Simulation summary

AuTi2B2 [Cmmm] by MS0 -> calculated energy band gap 0.0 eV